Computed values

monoclinic C4H14Cl2N2O (C2/c) by HSE06 -> theoretical band gap 6.79 eV
orthorhombic MnMg3N3 (Cmcm) by HSE06 -> theoretical band gap 1.66 eV
hexagonal Nb4H3S8 (P-6m2) by HSE06 -> theoretical band gap 0.65 eV
monoclinic RhTeI (C2/m) by HSE06 -> theoretical band gap 1.02 eV
triclinic TiInK2Cl6 (P-1) by HSE06 -> theoretical band gap 2.59 eV
orthorhombic Mn4MgO8 (Imm2) by HSE06 -> theoretical band gap 2.12 eV
hexagonal Ru2Ba5O9Br2 (P63/mmc) by HSE06 -> theoretical band gap 2.83 eV
triclinic AgCaF6 (P-1) by HSE06 -> theoretical band gap 2.20 eV
orthorhombic ReCa2RbN4 (Pmn21) by HSE06 -> theoretical band gap 3.95 eV
monoclinic Be2TlCsF8 (C2/m) by HSE06 -> theoretical band gap 5.36 eV
trigonal AgLuTe2 (P-3m1) by r2SCAN+rVV10 -> theoretical band gap 0.87 eV
orthorhombic NbCoTe5 (Cmcm) by HSE06 -> theoretical band gap 0.00 eV